Computed values

Calculations on Ba3Al2Sn2 intermetallic in Immm, No. 71 (structure optimized with r2SCAN, axes chosen so that c > b > a) with LAK yield a ballistic conductance per area (across the (001) plane) of 0.0449 ×10¹⁵ S/m², a ballistic conductance per area (across the (100) plane) of 0.187 ×10¹⁵ S/m², a ballistic conductance per area (across the (010) plane) of 0.144 ×10¹⁵ S/m², a ballistic conductance per area (across the (110) plane) of 0.179 ×10¹⁵ S/m², a ballistic conductance per area (across the (101) plane) of 0.183 ×10¹⁵ S/m² and a ballistic conductance per area (across the (011) plane) of 0.141 ×10¹⁵ S/m².